{"formula": "BaMnFeP2", "case": "(100) slab, thickness ~8 Å, Co replacing the outermost Mn atoms", "xc": "DFT (PBEsol)", "work function φ [eV]": 3.82}